Calculated properties

When TiSi in the amorphous state (prepared by the melt-quenching technique) is calculated with r²SCAN on PBEsol geometries (remark: a learned potential made the glass), the approximate fraction of the projected DOS at the Fermi energy on Ti atoms is 92 % and the approximate fraction of the projected DOS at the Fermi energy on Si atoms is 8 %.

When thermal atomic layer deposition of Mo3Si from MoF6, followed by SiCl4 and then H2, on the Si-terminated Mo3Si(110) surface (doses: 10 Pa for 2 s then 100 Pa for 10 s then 100 Pa for 10 s, with 5 s purges) is calculated with a mean-field microkinetic model on r²SCAN+rVV10//rev-vdW-DF2 (worse than guessing on published processes) (remark: this model missed its lab check; saturation is unsure, as dense layers rebuild the surface; self-limited growth, off the film's composition), the net Mo GPC at 400 °C is 0.81 atoms/nm² and the net Si GPC at 400 °C is 0.00 atoms/nm².

We ran r²SCAN on an In atom (bonded to 5 O; 3.70 Å from the defect) at interstitial H (charge +1; as a hydroxyl; nearest metals Zn at 2.5 Å, In at 2.5 Å, Ga at 2.6 Å, Zn at 2.7 Å and Zn at 3.0 Å) in amorphous In-Ga-Zn-O (In:Ga:Zn = 5:1:6) (remark: such values missed their lab check, which had only other elements; a learned potential made the glass; includes a lasting rearrangement of the glass) and found that its C_Q(¹¹⁵In) is -269 MHz and its quadrupolar asymmetry is 0.58.

We ran r²SCAN on a substitutional Ir impurity at the Ga site in indium gallium zinc oxide (ZnInGaO4) (R3m, No. 160) and found that its Ir–O nearest-neighbour bond length for charge +3 is 1.88 angstrom, its distance of the Ir atom from the lattice site, charge +3 is 0.12 angstrom, its Ir–O nearest-neighbour bond length for charge +2 is 1.93 angstrom, its distance of the Ir atom from the lattice site, charge +2 is 0.01 angstrom, its Ir–O nearest-neighbour bond length for charge +1 is 1.93 angstrom and its distance of the Ir atom from the lattice site, charge +1 is 0.14 angstrom.

When Mo(CO)6 adsorbed on a full inhibitor layer of butylamine (bound by BuNH2 + OH* → C4H10N* + H2O; 3.6 per nm²) on amorphous Al2O3 surface with an OH density of 7.2 nm⁻² (supercell area of 1.11 nm²) is calculated with rev-vdW-DF2//r²SCAN+rVV10 (remark: not checked against measurements; one patch of a glass that a learned potential made; the slab has a lower form), the adsorption energy of the intact molecule, negative when bound is -0.30 eV.

When adsorbed Al(N(CH3)2)Cl2 on the mixed Al–Sc-terminated (111) facet of Al3Sc is calculated with RPBE//rev-vdW-DF2 (remark: the same calculation in rev-vdW-DF2 missed its lab check), the E_ads (negative if bound) is -0.82 eV and the reaction energy of formation from solid aluminum and the gases CH4, NH3, HCl and H2 is -0.80 eV.

When a surface Ir atom (bonded to 9 Ir, and to F of the adsorbate; level with the adsorbate-free surface's top heavy atom; one of 2 alike) beside reacted XeF2 (split into Xe (on Ir) and 2 × F (on Ir)) on bare Ir(111) (coverage 0.98 per nm²) is calculated with r²SCAN+rVV10 (remark: other products may be lower), the smallest bond length d(Ir–Ir) is 2.67 angstrom, the maximum bond distance r_max(Ir–Ir) is 2.77 angstrom and the interatomic distance of the Ir-F bond (substrate to adsorbate) is 1.94 angstrom.

When an O atom (neighbours Ga at 1.88 Å (which has 4 O), Zn at 2.05 Å (4 O), Zn at 2.10 Å (5 O), Zn at 2.14 Å (5 O); 2.47 Å from the defect) at an O vacancy (charge +1; the missing O was bonded to 3 Ga; nearest metals Ga at 1.7 Å, Ga at 1.7 Å, Zn at 3.1 Å, Ga at 3.3 Å and Zn at 3.3 Å) in amorphous In-Ga-Zn oxide (In:Ga:Zn = 1:3:2) is calculated with r²SCAN (remark: not checked against measurements; a learned potential made the glass; this form is never the stable one in HSE06), the ¹⁷O Fermi contact term is -48.1 MHz, the principal ¹⁷O hyperfine coupling constant of smallest magnitude is -37.7 MHz, the intermediate-magnitude principal value of the ¹⁷O hyperfine tensor is -38.2 MHz and the largest-magnitude principal value of the ¹⁷O hyperfine tensor is -68.3 MHz.

We ran PBE0-D3(BJ)//ωB97X-D3(BJ) on the gas-phase ion-pair formation e⁻ + SiH(NHtBu) → SiH⁻ + NHtBu⁺ (rearranged) + e⁻ (remark: not checked against measurements) and found that its thermochemical threshold at 0 K is 7.81 eV.

When the reaction O-WF5* + GeH4 → O-WHF4* + GeH3F (ligand swap with a co-reactant; following O-H* + WF6 → O-WF5* + HF; the grafted W is bonded to one O of the surface) on α-cristobalite SiO2(101) surface with a single-silanol density of 4.9 nm⁻² (surface supercell of 1.63 nm²) is calculated with transition-state theory on r²SCAN+rVV10 (remark: not checked against measurements; the products lie above the transition state), the base-10 logarithm of the per-site rate (s⁻¹, per free site) of barrier crossing from the gas at 1 Torr and 100 °C is -13.7, the base-10 logarithm of the per-site rate (s⁻¹, per free site) of barrier crossing from the gas at 1 Torr and 200 °C is -10.4, the base-10 logarithm of the per-site rate (s⁻¹, per free site) of barrier crossing from the gas at 1 Torr and 300 °C is -8.3, the base-10 logarithm of the per-site rate (s⁻¹, per free site) of barrier crossing from the gas at 1 Torr and 400 °C is -6.8, the common logarithm of the rate constant in s⁻¹ for the adsorbed reactant to cross the barrier at 100 °C is -7.3 and the common logarithm of the rate constant in s⁻¹ for the adsorbed reactant to cross the barrier at 200 °C is -3.5.

When a single gas-phase pair of neutral Zn and Cs atoms (classical trajectories on the repulsive branch of the lowest potential curve found, at the stated c.m. energy) is calculated with scalar-relativistic Hartree-Fock (remark: not checked against measurements), the σMT(E = 100 eV) is 4.76 Å², the σMT(E = 300 eV) is 2.94 Å², the σMT(E = 1000 eV) is 1.64 Å² and the σMT(E = 3000 eV) is 0.862 Å².

When the gas-phase reaction of Ir(CH2CHCH2)(CO)3 with NH3 giving the oxidative-addition product IrH(CH2CHCH2)(NH2)(CO)3 is calculated with transition-state theory with Eckart tunneling on PW6B95-D3(BJ)//ωB97X-D3(BJ) (remark: the same calculation in ωB97M-V missed its lab check on rates; may be far slower at low pressure), the log₁₀ of the rate coefficient in cm³ molecule⁻¹ s⁻¹ at 100 °C in the high-pressure limit is -39.3, the log₁₀ of the rate coefficient in cm³ molecule⁻¹ s⁻¹ at 200 °C in the high-pressure limit is -33.8, the log₁₀ of the rate coefficient in cm³ molecule⁻¹ s⁻¹ at 300 °C in the high-pressure limit is -30.1 and the log₁₀ of the rate coefficient in cm³ molecule⁻¹ s⁻¹ at 400 °C in the high-pressure limit is -27.5.

When a neutral P atom on Ge's site in chlorine-terminated Ge(001)-2×1 surface (surface supercell of 1.28 nm²) is calculated with r²SCAN+rVV10 (remark: this method missed its lab check), the E_seg(9→6), negative = favourable is -0.04 eV and the segregation energy from the ninth atomic layer to the top atomic layer, with that site's Cl gone to the gas as ½ Cl2 (negative if favourable) is 0.66 eV.

We ran r²SCAN-D4//ωB97X-D3(BJ) on the gas-phase dissociation NbCl5(OH2) → NbCl5 + H2O (remark: not checked against measurements) and found that its bond dissociation energy (BDE) at 0 K is 0.63 eV.

When diamond-structure Ge (Fd-3m) in which In replaces 0.781% of the atoms (N_In = 3.4×10²⁰ cm⁻³) (periodic arrangement of neutral dopant atoms, undoped bulk r2SCAN cell dimensions, without spin-orbit coupling, E_CBM evaluated at L) is calculated with r²SCAN (remark: the same calculation in HSE06 missed its lab check; the band edge that is followed isn't the host's outermost in this method), the calculated Eg(doped) − Eg(undoped), taken between host-like band edges is -0.052 eV.

We ran harmonic transition-state theory on rev-vdW-DF2 on the reaction SiClI3* → SiI3* + Cl* on Si-terminated C54-TiSi2(111) (remark: this method missed its lab check on barriers; only an estimate, as no saddle converged) and found that its log10 of the forward rate constant in s⁻¹ at 200 °C is 8.2, its log10 of the forward rate constant in s⁻¹ at 300 °C is 8.9, its log10 of the forward rate constant in s⁻¹ at 400 °C is 9.4, its common logarithm of the rate constant of the back reaction in s⁻¹ per site, at 300 °C and unit coverages is 0.1 and its log10 of the reactive sticking probability at 300 °C is -2.4.

When interstitial H atom in the vicinity of the a-HfO2/a-InGaZn4O7 interface (depth 1.1 Å in a-HfO2 from interface 1, 1 O bonds at charge +1, 1 Hf + 1 Zn bonds at charge -1, Fermi level at the a-InGaZn4O7 valence-band maximum, referenced to H2 molecules) is calculated with HSE (remark: one site in one model; not checked against measurements), the formation energy of the defect with charge q = +1 is -2.93 eV.

We ran r²SCAN+rVV10 on polar orthorhombic (Pca21) Hf0.5Zr0.5O2 with Ca on 3.12% of the cation sites and compensating vacancies on 1.56% of the O sites (Zr16Hf15CaO63 SQS (one configuration), (111) film strained biaxially by -1%, collective polarization reversal, o-t-o path) (remark: not checked against measurements) and found that its transition-state energy for polarization switching, relative to the initial polar state is 55.2 meV per formula unit, its energy difference between the reversed and initial states at fixed dopant positions is 21.2 meV per formula unit, its half of the polarisation reversal 2P_s along the c-axis is 50.7 μC cm⁻² and its out-of-plane Ps is 29.9 μC cm⁻².

We ran ωB97X-D3(BJ) on gaseous SiH2Et (name: ethyldihydridosilicon) and found that its silicon–hydrogen distance (centre to ligand) is 1.491 angstrom, its silicon–carbon distance (centre to ligand) is 1.882 angstrom, its ∠C–Si–H is 111 degrees and its bond angle ∠(H–Si–H) is 109 degrees.

We ran ωB97M-V//ωB97X-D3(BJ) on the gas-phase dissociation GeMe2(NH2)⁺ → GeMe2⁺ + NH2 (remark: not checked against measurements) and found that its E_diss at 0 K is 4.39 eV.

We ran B2GP-PLYP-D3(BJ)//ωB97X-D3(BJ) on gaseous MoH5⁻ (triplet, anion of: molybdenum pentahydride) (remark: the singlet is spin-contaminated, so the true gap is probably about twice this) and found that its singlet energy relative to the triplet (without ZPE) is 0.30 eV.

We ran r²SCAN molecular dynamics on one impact of a neutral 25 eV He atom on adsorbate-free buckled-dimer Si(100)-p(2×2) surface (normal incidence, impact parameters 1.79 Å to top-layer Si and 0.84 Å to Si at depth 1.4 Å, slab at 0 K, depth measured from the topmost host atom, positive inward) (remark: one trajectory, not a mean) and found that its projectile depth at 12.4 fs is 1.38 angstrom, its projectile depth at 14.8 fs is 1.86 angstrom, its projectile depth at 47.7 fs is 6.20 angstrom, its projectile depth at 55.9 fs is 6.16 angstrom, its projectile depth at 142.7 fs is 6.28 angstrom and its projectile depth at 252.4 fs is 2.23 angstrom.

When a substitutional chlorine impurity (Cl_O) in amorphous In-Ga-Zn-O of composition In:Ga:Zn = 2:1:2 (O site with d(O–Ga) = 1.82 Å and d(O–In) = 2.17, 2.27, 2.31 Å in the defect-free cell) is calculated with DD-PBE0 (remark: a learned potential made the glass; not checked against measurements; one site in one model), the ΔE for filling V_O with ½Cl2 (q = 0 → +1, EF = E_CBM, negative if favorable) is -0.98 eV and the ΔE for filling V_O with ½Cl2 (q = +2 → +1, EF = E_CBM, negative if favorable) is -1.70 eV.

We ran transition-state theory on rev-vdW-DF2//r²SCAN+rVV10 (no better than guessing on published processes) on the initial uptake of tetrakis(dimethylamido)hafnium after the inhibitor 3-hexyne (100 Pa; a full layer wherever it stays) on bare Ru(0001) as against amorphous HfO2 with 6.7 × 10¹⁴ OH/cm² (precursor partial pressure 10 Pa) (remark: this method missed its lab check on sticking probabilities; first steps on ideal surfaces, not a film's selectivity; one patch of a glass that a learned potential made; this approach missed its lab check on selectivity; uptake on Ru(0001) is rough) and found that its log10 of the uptake rate ratio of Ru(0001) to HfO2 at 150 °C is -24.3, its log10 of the uptake rate ratio of Ru(0001) to HfO2 at 250 °C is -21.7 and its log10 of the uptake rate ratio of Ru(0001) to HfO2 at 350 °C is -19.7.